DFT results

Ti4NiGaN2 (P-6m2, hexagonal) by PET-OMat-S (machine-learned potential) => ΔH_f -1.1 eV per atom
ZrTiS4 (P2/m, monoclinic), (100) in-plane biaxial strain of -1.5% by HSE06+D3 => longest Ti–neighbour distance in the first coordination sphere 2.425 Å, lattice strain Δd/d_0 of the (100) planes 0.519 %